Calculated properties

hexagonal Ba3MgNb2O9 in P6_3/mmc
functional: G₀W₀@r2SCAN (with r2SCAN's spin-orbit coupling added)
calculated least direct gap by G0W0 with spin-orbit coupling: 5.14 eV
calculated excess of the least direct gap over the band gap by G0W0 with spin-orbit coupling: 0.00 eV

monoclinic Al2TeSe2 in Cc
functional: G₀W₀@r2SCAN (with r2SCAN's spin-orbit coupling added)
calculated least direct gap by G0W0 with spin-orbit coupling: 2.45 eV
calculated excess of the least direct gap over the band gap by G0W0 with spin-orbit coupling: 0.05 eV

Ba2ZnSb2 in Ibam
functional: G₀W₀@r2SCAN (with r2SCAN's spin-orbit coupling added)
calculated least direct gap by G0W0 with spin-orbit coupling: 1.01 eV
calculated excess of the least direct gap over the band gap by G0W0 with spin-orbit coupling: 0.24 eV

Sr2Sb2O7 weberite
functional: G₀W₀@r2SCAN (with r2SCAN's spin-orbit coupling added)
calculated least direct gap by G0W0 with spin-orbit coupling: 4.36 eV
calculated excess of the least direct gap over the band gap by G0W0 with spin-orbit coupling: 0.31 eV

orthorhombic RbCaBr3 in Pnma
functional: G₀W₀@r2SCAN (with r2SCAN's spin-orbit coupling added)
calculated least direct gap by G0W0 with spin-orbit coupling: 7.12 eV
calculated excess of the least direct gap over the band gap by G0W0 with spin-orbit coupling: 0.00 eV

tetragonal Ca3MgSe4 in P4/mmm
functional: G₀W₀@r2SCAN (with r2SCAN's spin-orbit coupling added)
calculated least direct gap by G0W0 with spin-orbit coupling: 3.83 eV
calculated excess of the least direct gap over the band gap by G0W0 with spin-orbit coupling: 0.00 eV

monoclinic InVO4 in C2/m
functional: G₀W₀@r2SCAN (with r2SCAN's spin-orbit coupling added)
calculated least direct gap by G0W0 with spin-orbit coupling: 5.39 eV
calculated excess of the least direct gap over the band gap by G0W0 with spin-orbit coupling: 0.13 eV

Cd4ZnS5 in I-4
functional: G₀W₀@r2SCAN (with r2SCAN's spin-orbit coupling added)
calculated least direct gap by G0W0 with spin-orbit coupling: 2.47 eV
calculated excess of the least direct gap over the band gap by G0W0 with spin-orbit coupling: 0.00 eV